Simulation summary

DFT-PBEsol gives orthorhombic WMoRuNi in Pmm2 (remark: without LO-TO splitting) a highest zone-center phonon frequency of 243 cm⁻¹.